DFT results

We ran HSE06 at r2SCAN's lattice on Mg<sub>Si</sub> in c-silicon (charge -1, C3v but nearly Td symmetry) and found that its mean distance from Mg to 3 Si neighbours (for the defect's Mg, 64-site cell, one k-point) is 2.495 Å.